Computed values

the reaction Ru(tmm)(CO)3* → Ru(tmm)(CO)2* + CO* on Al-terminated RuAl(100) precovered with 6.2 CH3 per nm², 1.61 nm² cell, tmm: trimethylenemethane | harmonic transition-state theory on r²SCAN+rVV10//rev-vdW-DF2 (remark: the same calculation in rev-vdW-DF2 missed its lab check on clean surfaces' barriers; DFT didn't follow the whole path; may be too fast, as any rise to the separated fragments isn't counted) | log10 of the forward rate constant in s⁻¹ (200 °C): -3.8 | log10 of the forward rate constant in s⁻¹ (300 °C): -1.3 | log10 of the forward rate constant in s⁻¹ (400 °C): 0.4 | log10 of the reaction probability per collision from the gas (300 °C, if the layer doesn't block it): -12.4
reaction Al(CH3)(Cp)* → Al(CH3)* + (Cp)* on Al-terminated NiAl(100) | harmonic transition-state theory on r²SCAN+rVV10//rev-vdW-DF2 (remark: the same calculation in rev-vdW-DF2 missed its lab check on barriers; an adsorbate's ring lies on the surface, and has nearly left its metal; no saddle, as the path falls straight to the products) | log10 of the forward rate constant in s⁻¹ (200 °C): 13.0 | log10 of the forward rate constant in s⁻¹ (300 °C): 13.1 | log10 of the forward rate constant in s⁻¹ (400 °C): 13.1
the reaction Mo(CO)6* → Mo(CO)5* + CO* on Mo(321) precovered with 10.8 O per nm², 1.67 nm² cell | harmonic transition-state theory on RPBE//rev-vdW-DF2 (remark: an adsorbed state may be short-lived; the layer rearranges into a higher form than its reference, and a lower one may exist; may be too fast, as any rise to the separated fragments isn't counted; the reactant is unbound in this method, so this means little) | log10 of the forward rate constant in s⁻¹ (200 °C): -17.6 | log10 of the forward rate constant in s⁻¹ (300 °C): -13.1 | log10 of the forward rate constant in s⁻¹ (400 °C): -9.8
AlH3–N(CH3)3 bond cleavage in adsorbed AlH3(N(CH3)3) on Rh(111) precovered by 11.9 Al/nm², giving AlH3* + N(CH3)3*, 1.01 nm² cell | harmonic transition-state theory on rev-vdW-DF2 (remark: this method missed its lab check on clean surfaces' barriers; the barrier may be too high, as the path starts above the reactants' lowest state; the saddle has no imaginary mode on a rigid slab; the surface itself rearranges; the layer rearranges into a higher form than its reference, and a lower one may exist; the search may have missed a lower arrangement of the layer; the saddle is mainly another motion than the bond's breaking; may be too fast, as any rise to the separated fragments isn't counted; further bonds break past the saddle) | log10 of the forward rate constant in s⁻¹ (200 °C): 6.4 | log10 of the forward rate constant in s⁻¹ (300 °C): 7.4 | log10 of the forward rate constant in s⁻¹ (400 °C): 8.1 | log10 of the reaction probability per collision from the gas (300 °C): 0.0
reaction CH2CCH(CH2)O* + O* → CH2CH(O)CCH* + OH* on the Ir(100) surface | harmonic transition-state theory on rev-vdW-DF2 (remark: this method missed its lab check on barriers) | log10 of the forward rate constant in s⁻¹ (200 °C, per site at unit coverages): 5.3 | log10 of the forward rate constant in s⁻¹ (300 °C, per site at unit coverages): 6.6 | log10 of the forward rate constant in s⁻¹ (400 °C, per site at unit coverages): 7.5 | log10 of the backward rate constant in s⁻¹ (300 °C, per site at unit coverages): 3.6
reaction Ru(hfac)2(CO)2* → Ru(hfac)(CO)2* + hfac* on Ru(0001) precovered with 23.9 B per nm², 1.59 nm² cell, hfac: hexafluoroacetylacetonate | harmonic transition-state theory on rev-vdW-DF2 (remark: this method missed its lab check on clean surfaces' barriers; the surface itself rearranges; the search may have missed a lower arrangement of the layer; only an estimate, as no saddle converged; may be too fast, as any rise to the separated fragments isn't counted) | log10 of the forward rate constant in s⁻¹ (200 °C): 2.5 | log10 of the forward rate constant in s⁻¹ (300 °C): 4.6 | log10 of the forward rate constant in s⁻¹ (400 °C): 6.1 | log10 of the reaction probability per collision from the gas (300 °C): -5.4
bond-breaking step that turns adsorbed CH3C into adsorbed CH2C plus hydrogen adatom on Co/Si-terminated CoSi2(110) | harmonic transition-state theory on RPBE//rev-vdW-DF2 | log10 of the forward rate constant in s⁻¹ (200 °C): 1.6 | log10 of the forward rate constant in s⁻¹ (300 °C): 3.4 | log10 of the forward rate constant in s⁻¹ (400 °C): 4.7 | log10 of the backward rate constant in s⁻¹ (300 °C, per site at unit coverages): 9.8
Al(CH2CHCH2)(CH3)2(ads) → Al(CH3)2(ads) + CH2CHCH2(ads) on Ni2Al3(10-11) with Al termination | harmonic transition-state theory on RPBE//rev-vdW-DF2 | log10 of the forward rate constant in s⁻¹ (200 °C): 12.9 | log10 of the forward rate constant in s⁻¹ (300 °C): 13.0 | log10 of the forward rate constant in s⁻¹ (400 °C): 13.1 | log10 of the backward rate constant in s⁻¹ (300 °C, per site at unit coverages): 8.7 | log10 of the reaction probability per collision from the gas (300 °C): 0.0
CH2NH2* → CHNH2* + H* on Al/Cu-terminated η2-CuAl(001) (axes b < c < a) | harmonic transition-state theory on rev-vdW-DF2 (remark: this method missed its lab check on barriers; a much lower path may exist) | log10 of the forward rate constant in s⁻¹ (200 °C): -2.9 | log10 of the forward rate constant in s⁻¹ (300 °C): 0.1 | log10 of the forward rate constant in s⁻¹ (400 °C): 2.2 | log10 of the backward rate constant in s⁻¹ (300 °C, per site at unit coverages): 6.3
SiHI2* → SiHI* + I* on the Si-terminated Mo5Si3(110) surface | harmonic transition-state theory on RPBE//rev-vdW-DF2 | log10 of the forward rate constant in s⁻¹ (200 °C): 7.5 | log10 of the forward rate constant in s⁻¹ (300 °C): 8.4 | log10 of the forward rate constant in s⁻¹ (400 °C): 9.0 | log10 of the backward rate constant in s⁻¹ (300 °C, per site at unit coverages): 4.1
reaction Si2H6* → 2 SiH3* on Si-terminated PtSi(011) (axes b < a < c) precovered with 3.8 CH2CHCH2 per nm², 1.58 nm² cell | harmonic transition-state theory on optB88-vdW//rev-vdW-DF2 (remark: the same calculation in rev-vdW-DF2 missed its lab check on clean surfaces' barriers; the barrier may be too high, as the path starts above the reactants' lowest state) | log10 of the forward rate constant in s⁻¹ (200 °C): -1.6 | log10 of the forward rate constant in s⁻¹ (300 °C): 0.6 | log10 of the forward rate constant in s⁻¹ (400 °C): 2.2 | log10 of the backward rate constant in s⁻¹ (300 °C, per site at unit coverages): -6.5 | log10 of the reaction probability per collision from the gas (300 °C, if the layer doesn't block it): -10.3
reaction Cu(dmap)2* → Cu(dmap)* + dmap* on Al-terminated θ-CuAl2(001) precovered with 2.7 C2H5 per nm², 1.83 nm² cell, dmap: 1-dimethylamino-2-propoxide | harmonic transition-state theory on RPBE//rev-vdW-DF2 (remark: the surface itself rearranges; an adsorbed state may be short-lived; the saddle has no imaginary mode on a rigid slab; may be too fast, as any rise to the separated fragments isn't counted) | log10 of the forward rate constant in s⁻¹ (200 °C): 12.0 | log10 of the forward rate constant in s⁻¹ (300 °C): 12.1 | log10 of the forward rate constant in s⁻¹ (400 °C): 12.1
SiH3N(CH3)2* dissociation to SiH2N(CH3)2* + H* on the Ni/Si termination of NiSi(111), EtCp-precovered at 1.9 nm⁻², 1.54 nm² cell | harmonic transition-state theory on optB88-vdW//rev-vdW-DF2 (remark: the same calculation in rev-vdW-DF2 missed its lab check on clean surfaces' barriers; the saddle has no imaginary mode on a rigid slab; the saddle is mainly another motion than the bond's breaking; may be too fast, as any rise to the separated fragments isn't counted) | log10 of the forward rate constant in s⁻¹ (200 °C): 10.9 | log10 of the forward rate constant in s⁻¹ (300 °C): 11.2 | log10 of the forward rate constant in s⁻¹ (400 °C): 11.4
the reaction CH3NC* → CH2NC* + H* on Si/Ti-terminated C54-TiSi2(131) (axes a < b < c) | harmonic transition-state theory on optB88-vdW//rev-vdW-DF2 (remark: the same calculation in rev-vdW-DF2 missed its lab check on barriers) | log10 of the forward rate constant in s⁻¹ (200 °C): 4.1 | log10 of the forward rate constant in s⁻¹ (300 °C): 5.5 | log10 of the forward rate constant in s⁻¹ (400 °C): 6.5 | log10 of the backward rate constant in s⁻¹ (300 °C, per site at unit coverages): 9.1
the reaction HfCpNCl* → HfNCl* + (Cp)* on Hf/N-terminated HfN(100) | harmonic transition-state theory on optB88-vdW//rev-vdW-DF2 (remark: the same calculation in rev-vdW-DF2 missed its lab check on barriers; the saddle has no imaginary mode on a rigid slab; close to its periodic image, so may depend on the cell's size; the barrier may be too low, as DFT didn't follow the whole path; DFT didn't follow the whole path) | log10 of the forward rate constant in s⁻¹ (200 °C): -1.0 | log10 of the forward rate constant in s⁻¹ (300 °C): 1.5 | log10 of the forward rate constant in s⁻¹ (400 °C): 3.2 | log10 of the backward rate constant in s⁻¹ (300 °C, per site at unit coverages): 3.8
the reaction SiH4* + F* → SiH3* + HF* on Si/Ti-terminated Ti5Si3(0001) | harmonic transition-state theory on RPBE//rev-vdW-DF2 (remark: the program warned about an electronic state; a lower path, on which other bonds change too, may exist; a much lower path may exist) | log10 of the forward rate constant in s⁻¹ (200 °C, per site at unit coverages): -15.1 | log10 of the forward rate constant in s⁻¹ (300 °C, per site at unit coverages): -10.1 | log10 of the forward rate constant in s⁻¹ (400 °C, per site at unit coverages): -6.5 | log10 of the backward rate constant in s⁻¹ (300 °C, per site at unit coverages): 7.0
the reaction SiH3Cl* → SiH2Cl* + H* on Si-terminated Mo3Si(110) precovered with 8.9 Cl per nm², 1.35 nm² cell | harmonic transition-state theory on rev-vdW-DF2 (remark: this method missed its lab check on clean surfaces' barriers; the saddle has no imaginary mode on a rigid slab; the layer rearranges into a higher form than its reference, and a lower one may exist; DFT didn't follow the whole path) | log10 of the forward rate constant in s⁻¹ (200 °C): -1.3 | log10 of the forward rate constant in s⁻¹ (300 °C): 0.7 | log10 of the forward rate constant in s⁻¹ (400 °C): 2.1 | log10 of the backward rate constant in s⁻¹ (300 °C, per site at unit coverages): 8.9 | log10 of the reaction probability per collision from the gas (300 °C, if the layer doesn't block it): -12.3
decomposition of RuO4* to RuO3* + O* on Ru/Si-terminated RuSi(110) in the CsCl structure type, preloaded with 6.2 Cl/nm², 0.97 nm² cell | harmonic transition-state theory on rev-vdW-DF2 (remark: this method missed its lab check on clean surfaces' barriers; the surface itself rearranges; the layer rearranges into a higher form than its reference, and a lower one may exist; the saddle has no imaginary mode on a rigid slab; the search may have missed a lower arrangement of the layer; may be too fast, as any rise to the separated fragments isn't counted) | log10 of the forward rate constant in s⁻¹ (200 °C): 11.0 | log10 of the forward rate constant in s⁻¹ (300 °C): 11.4 | log10 of the forward rate constant in s⁻¹ (400 °C): 11.6
breakdown of CH2CH(CH)O already adsorbed on platinum (111) into CH2CHO* and CH* | harmonic transition-state theory on RPBE//rev-vdW-DF2 | log10 of the forward rate constant in s⁻¹ (200 °C): 8.0 | log10 of the forward rate constant in s⁻¹ (300 °C): 9.0 | log10 of the forward rate constant in s⁻¹ (400 °C): 9.7 | log10 of the backward rate constant in s⁻¹ (300 °C, per site at unit coverages): -4.9